Crystal & Space group & Case & Theory & Remark & Result \\
\hline
Al2O3 on Al0.25Ga0.75N(0001) & - & Al atom (bonded to 4 O at 1.73 to 1.81 Å; 2.2 Å from the defect's centre; 2.6 Å into the amorphous Al2O3 from the interface at the Ga face (0001) of Al0.25Ga0.75N) at an O vacancy (charge +2; 3.0 Å into the amorphous Al2O3 from the interface at the Ga face (0001) of Al0.25Ga0.75N) in a stack & r2SCAN ΔSCF on HSE06 geometries & atoms' shifts narrowly missed their lab check; one small model of the interface; the glass has partly ordered; the frozen core made Al's shifts 12% off in test molecules; includes this model's interface dipole & Al 2p CLS vs. the mean BE in the defect-free Al0.25Ga0.75N interior 1.74 eV \\
a-HfO2-coated a-In3GaZn2O8 & - & Zn atom (bonded to 2 O at 1.96 to 2.06 Å and 1 Hf at 3.06 Å; 1.5 Å from the defect's centre; 1.0 Å into the amorphous In3GaZn2O8 from the interface) at an O vacancy (charge 0; 0.1 Å into the amorphous HfO2 from the interface) in a stack & r2SCAN ΔSCF on HSE06 geometries & atoms' shifts narrowly missed their lab check; one small model of the interface & Zn 2p BE shift (reference: mean peak position inside the amorphous In3GaZn2O8, defect absent) -0.53 eV \\
H loss from adsorbed CH3CH2OH to give CH3CH2O* and H* on Rh(111) after preadsorption of 1.9 C5H5 per nm² & - & surface cell area 1.57 nm² & harmonic transition-state theory on RPBE//rev-vdW-DF2 & any barrier to entering the layer is left out & base-10 logarithm of the reaction probability per incident gas molecule at 300 °C, if not blocked by the layer -12.2 \\
a-MgAl2O4 & - & one N2 molecule & r2SCAN+rVV10 & not checked against measurements; a learned potential made the glass; in some cells the gas is partly an ion, which semilocal DFT favours & incorporation energy at the lowest-energy site (relative to the isolated gas species, negative if bound, median of 5 supercells) 0.91 eV; dissolution energy at the most favorable site including zero-point energy (referenced to the free gas, negative for binding, median across 5 cells) 0.98 eV \\
SiCl3N(C(CH3)(NCH3))(CH3) adsorbed on Ni/Si-terminated NiSi(010) (axes b < a < c) & - & - & r2SCAN+rVV10//rev-vdW-DF2 & the same calculation in rev-vdW-DF2 missed its lab check; a lower, chelated state may have been missed & surface binding energy of the adsorbate, E_b (negative if bound) -2.00 eV; formation energy relative to CH4(g), NH3(g), SiH4(g), HCl(g) and H2(g) -0.07 eV \\
diamond cubic Si & Fd-3m & Au on Si's site next to interstitial vanadium (V, which isn't a vacancy), charge +1, spin 1/2, about C2v symmetry, nucleus: Si with 3 Si at 2.33 to 2.36 Å and 1 Au at 2.40 Å, 4.65 Å from the atom with the most spin, mean of 2 alike & PBEsol on HSE06 geometries & the ground state is unsure; may be spin-contaminated; rough, as it's sensitive to the k-mesh; the isotropic part lacks core polarization & isotropic hyperfine interaction with the ²⁹Si nucleus 26.7 MHz; A_dip(²⁹Si) (A∥ = A_iso + 2A_dip) 10.5 MHz \\
3C-SiC & F-43m & C on Si's site next to O on C's site, 3C polytype, charge +1, C3v symmetry, atom: the defect's C, with 3 C as neighbours & r2SCAN & - & on-site force constant along the stiffest axis (all other atoms fixed) 27.4 eV/Å²; on-site force constant along the intermediate principal axis (all other atoms fixed) 26.9 eV/Å²; self-force constant along the softest principal axis with the rest of the lattice frozen 10.8 eV/Å² \\
B4 ZnO & - & Re-for-Zn substitution (ReZn), charge +3, spin 1, about C3v symmetry, nucleus: O with 1 Re at 2.00 Å and 3 Zn at 2.09 Å, 2.0 Å from the atom with the most spin & HSE06 & - & atomic p spin population ρ_p (PAW sphere) 0.072 electrons \\
α-quartz SiO2(0001) at a coverage of 9.7 F nm⁻² & - & etch step (*O)SiF3 + CH3F(g) → *OCH3 + SiF4(g) (CH3F breaking the last Si-O back bond; once the site has reacted with 1 HF), 1.44 nm² surface cell & HSE06-D3(BJ)//r2SCAN+rVV10 & r2SCAN+rVV10 missed its lab check on barriers; a barrierless path may exist; a higher saddle may lie on the way; other bonds change too; the saddle covers only a later part of the step; the saddle covers only part of the step & backward activation energy E_a,b (adsorbed products as reference) 3.52 eV \\
monoclinic HfO2 & P21/c & In on Hf's site next to Y on Hf's site, charge -1, spin 1/2, about C1 symmetry, nucleus: Hf with 7 O at 2.06 to 2.16 Å, 2.1 Å from the atom with the most spin & r2SCAN on HSE06 geometries & this charge is never the stable one & spin density integrated over the atom's Voronoi cell -0.017 electrons \\
adsorbed SiH2I2 on the Ni-terminated δ-phase Ni2Si(100) slab (lattice parameters b < a < c) with a preadsorbed PF3 coverage of 2.9 nm⁻² & - & surface cell area 1.05 nm² & RPBE//rev-vdW-DF2 & the same calculation in rev-vdW-DF2 missed its lab check on clean surfaces; the layer rearranges into a higher form than its reference, and a lower one may exist; a pose with a barely broken bond is lower; an adsorbate has partly split; an adsorbed state may be short-lived; it may split as it lands & surface binding energy of the adsorbate, E_b (negative if bound) -0.44 eV; ΔΔE_ads vs. clean surface (positive = weaker binding) 0.90 eV \\
HfO2/SiO2 on (001) Si0.5Ge0.5 coherently strained to silicon & - & O atom (bonded to 2 Si at 1.61 Å with an angle of 146°; 2.5 Å into the amorphous SiO2 from the Si0.5Ge0.5/SiO2 interface at the channel's upper face) in a stack & PBEsol ΔSCF on HSE06 geometries & atoms' shifts narrowly missed their lab check; one small model of the interface; the alloy is an ordered stand-in & O 1s CLS (ref. mean BE inside a-SiO2 on the upper channel surface) -0.03 eV; initial-state component of the O 1s binding-energy shift, referenced to the average peak position inside the a-SiO2 on the channel's top surface -0.04 eV; core-hole relaxation part of the O 1s chemical shift with respect to the interior average of the amorphous SiO2 on the channel's upper surface 0.01 eV \\
gold ad-atom on a free-standing WSi2N4 sheet one layer thick & - & - & r2SCAN+rVV10 & - & charge state with the lowest formation energy at midgap E_F -1 e \\
Ce-doped cubic SrTiO3 (Pm-3m) with 6.25% of the Ti sites substituted (1.0×10²¹ cm⁻³) & - & without spin-orbit coupling, periodic arrangement of neutral dopant atoms, undoped bulk r2SCAN cell dimensions & LAK on r2SCAN geometries & not checked against measurements; forms that distort the whole host were lower & doping-induced energy shift of the bottom level of the split CB edge manifold 0.058 eV; spectral weight of the lowest level of the split conduction band edge 76 %; shift with doping of the next-to-lowest level of the split conduction band minimum (CBM) 0.370 eV; spectral weight carried by the second-lowest level arising from the conduction-band-edge splitting 20 % \\
amorphous indium zinc oxide with an atomic In:Zn ratio of 1:3 & - & O atom (neighbours Zn at 1.87 Å (which has 3 O), Zn at 1.94 Å (4 O), Zn at 2.03 Å (4 O), Zn at 2.04 Å (4 O); 2.04 Å from the defect) at an O vacancy holding one H (charge 0; as H on metal; the missing O was bonded to 4 Zn; nearest metals Zn at 1.9 Å, Zn at 2.1 Å, Zn at 2.1 Å, Zn at 2.7 Å and Zn at 3.3 Å) & r2SCAN & a learned potential made the glass; the structure isn't a minimum in HSE06; it may ionize in a larger cell; this form is never the stable one in HSE06 & local s spin magnetization inside the PAW sphere 0.004 electrons; p-electron spin moment of the atom within its PAW sphere 0.037 electrons \\
the gas-phase protolysis ScCl3 + CH3CH2OH → Sc(CH3CH2O)Cl2 + HCl & - & - & collision-limit rate theory on PBE0-D3(BJ)//ωB97X-D3(BJ) & the same calculation in ωB97M-V missed its lab check on rates; no saddle was found, and the real rate may be far lower; the pair may be trapped as a complex & log10 of the upper-bound bimolecular rate constant in cm³/(molecule·s) at 100 °C (high-pressure limit) -11.0; log10 of the upper-bound bimolecular rate constant in cm³/(molecule·s) at 200 °C (high-pressure limit) -10.7; log10 of the upper-bound bimolecular rate constant in cm³/(molecule·s) at 300 °C (high-pressure limit) -10.4; log10 of the upper-bound bimolecular rate constant in cm³/(molecule·s) at 400 °C (high-pressure limit) -10.3 \\
F/TiN(100) at a coverage of 2.8 atoms/nm² on the initially bare surface & - & recoil ejection of TiF from the surface, single trajectory, recoil energy 8.526 eV, whole TiF group kicked along the outward surface normal, 5 Ti–N bonds to the surface, group's Ti atom 1.82 Å below the topmost atom, 0.71 nm² cell, 0 K & r2SCAN molecular dynamics & - & vertical displacement of TiF at 10.35 fs 0.51 Å; vertical displacement of TiF at 22.29 fs 1.04 Å; vertical displacement of TiF at 35.94 fs 1.53 Å; vertical displacement of TiF at 55.16 fs 2.06 Å; vertical displacement of TiF at 77.61 fs 2.51 Å; vertical displacement of TiF at 111.3 fs 3.04 Å \\
wurtzite AlN & P63mc & Mn on Al's site, charge +1, spin 3/2, about Cs symmetry, nucleus: Al with 4 N at 1.87 to 1.93 Å, 3.15 Å from the atom with the most spin, mean of 2 alike & HSE06 & the isotropic part lacks core polarization & a_iso(²⁷Al) 8.93 MHz; b(²⁷Al) = (A_∥ − A_iso)/2 0.92 MHz \\
pre-reaction complex for the gas-phase abstraction reaction Ga(C2H5)3 + CH3 → Ga(C2H4)(C2H5)2 + CH4 & - & doublet state & ωB97X-D3(BJ) & - & d(C–H) for the bond broken by the reaction 1.10 Å; Mayer bond order for the carbon–hydrogen bond that undergoes cleavage in the reaction 0.97; C-H bond distance (bond that forms during the reaction) 3.30 Å; C-H Mayer bond order (bond formed by the reaction) 0.00 \\
bare Cu2O(111) & - & surface O atom (bonded to 3 Cu, and to Hf of the adsorbate; 0.1 Å above the adsorbate-free surface's top heavy atom) beside intact adsorbed HfCp(NMe2)3, coverage 0.81 per nm² & PBEsol ΔSCF on r2SCAN+rVV10 geometries & its lab check passed, but had no case like this; another termination may be more stable; the surface is metastable, as it has a lower form; partly dissociated, with a bond stretched by over 18% & O 1s binding energy (referenced to the vacuum level of the adsorbate-free surface, calibrated to one measured line) 536.30 eV; O 1s core-level shift with respect to the substrate line 0.29 eV \\
amorphous indium gallium oxide with an atomic In:Ga ratio of 3:1 & - & In atom (neighbours O at 2.07, 2.10, 2.13, 2.22 and 2.23 Å; nearest metal Ga at 2.89 Å; 2.35 Å from the defect) at an O vacancy (charge +1; the missing O was bonded to 2 In and 1 Ga; nearest metals Ga at 1.7 Å, In at 2.3 Å, In at 2.4 Å, In at 3.1 Å and Ga at 3.5 Å) & LAK on r2SCAN geometries & a learned potential made the glass; this form is never the stable one in HSE06 & local s spin magnetization inside the PAW sphere 0.002 electrons; p-electron spin moment of the atom within its PAW sphere 0.006 electrons; atomic d spin population ρ_d within the PAW radius 0.007 electrons \\
near-interface Si dangling bond backed by three O, SiO2 on Si0.75Ge0.25(001) strained to Si & - & 3.6 Å into the amorphous SiO2 from interface 2, total charge 0, reaction: Si-H + NH3 → Si-NH2 + H2 & r2SCAN+rVV10 & one path at one site in one model; the reactants have a lower arrangement; the products have a lower arrangement; not checked against measurements & reaction energy ΔE_r (E_FS − E_IS) -0.31 eV \\
reaction Ru(Me-amd)2(CO)2* → Ru(CH3NC(CH3)NCH2)(Me-amd)(CO)2* + H* on Ru(0001) precovered with 5.0 CH3 per nm² & - & 1.59 nm² cell, Me-amd: N,N'-dimethylacetamidinate & harmonic transition-state theory on RPBE//rev-vdW-DF2 & any barrier to entering the layer is left out; may be too fast, as any rise to the separated fragments isn't counted & base-10 logarithm of the reaction probability per incident gas molecule at 300 °C, if not blocked by the layer -29.4 \\
bare Mo(110) & - & reaction CCTBA → CO* + C11H10Co2O5* (dissociative adsorption), 1.12 nm² cell & r2SCAN+rVV10 & this method missed its lab check on barriers; a lower path may exist; the saddle may be that of another motion & transition-state energy relative to the adsorbed state 0.54 eV; ΔE‡ measured from the infinitely separated reactants -5.47 eV; energy barrier of the reverse step 0.29 eV \\
hexagonal Pd2Si & P-62m & Na-for-Pd substitution (NaPd), most favorable crystallographically distinct site, rich conditions limited only by the pure elements or spontaneous vacancies, no other intermetallics or compounds included & RPBE on r2SCAN geometries & not checked against measurements & solution energy of Na under Pd-rich conditions, relative to bulk Na 0.98 eV; solution energy of Na under Si-rich conditions, relative to bulk Na -0.01 eV \\
rutile SnO2 & P42/mnm & Ga on Sn's site next to Zn on Sn's site, charge -2, spin 1/2, about Cs symmetry, nucleus: O with 1 Ga at 2.09 Å, 1 Sn at 2.14 Å and 1 Zn at 2.29 Å, with the most spin & HSE06 & - & ¹⁷O A-tensor eigenvalue of smallest magnitude 82.8 MHz; intermediate-magnitude principal value of the ¹⁷O hyperfine tensor 85.6 MHz; largest-magnitude principal value of the ¹⁷O hyperfine tensor -321 MHz; core-polarization contribution to the ¹⁷O isotropic hyperfine coupling constant 116 MHz \\
amorphous In-Ga oxide (In:Ga = 1:5) & - & Ga atom (neighbours O at 1.82, 1.83, 1.90, 2.15 and 2.26 Å; nearest metal Ga at 2.90 Å), defect-free, quenched sample 7 & HSE06 ΔSCF on r2SCAN geometries & not checked against measurements; a learned potential made the glass & Ga 2p XPS binding energy shift vs. the mean over Ga atoms in the defect-free film 0.27 eV \\
the gas-phase abstraction Rh(EtCp)(chd) + OH → Rh(cyclo[C(CHCH3)CHCHCHCH])(chd) + H2O & - & chd: 1,3-cyclohexadiene & ωB97X-D3(BJ) & - & Hirshfeld charge q(Rh) in the first product 0.33 e; length of the newly formed O–H bond in the second product 0.96 Å; Mayer bond order of the new O-H bond in the second product 1.00; Hirshfeld charge of the oxygen atom in the second product -0.33 e \\
layered hexagonal GaN alloyed with Be and Sn (25% and 25% of the cation sublattice, respectively), flat layers imposed & - & relaxed lattice parameters and positions (zero stress), one Ga24Be12Sn12N48 SQS, no configurational averaging & LDA & not checked against measurements & energy difference from the wurtzite phase, E − E_wurtzite 356.5 meV per formula unit \\
a 4-atom Nb cluster on graphene & - & lowest form found, unreacted with the surface & rev-vdW-DF2 & the same calculation in r2SCAN+rVV10 missed its lab check & island binding energy per atom with respect to well-separated adatoms (> 0 if bound) 2.78 eV; ΔE for detaching one adatom to infinite separation on the surface 3.49 eV; energy per metal atom referenced to the bulk phase of the metal 2.90 eV; energy to split into supported clusters of 2 and 2 atoms 4.74 eV \\
polar orthorhombic Pca21 phase of ZrO2 codoped with nitrogen on 1.56% and fluorine on 1.56% of the anion sites & - & relaxed lattice, Zr32O62NF simulation cell & HSE06 on r2SCAN+rVV10 geometries & not checked against measurements & calculated band gap (counting any defect levels) 5.17 eV \\
aqueous dissociation ([Bi(HSO4)(H2O)7]^2+ = [Bi(SO4)(H2O)6]^+ + H2O + H^+) & - & ligand, in any protonation state: sulfate & ωB97M-V/SMD//B3LYP-D4 with 12 explicit outer waters & this method missed its lab check; the method's mean absolute error on like measurements is 1.6 log units & acidity constant pK_a at 25 °C -3.8; standard reaction free energy ΔG° at 25 °C -21.6 kJ mol⁻¹ \\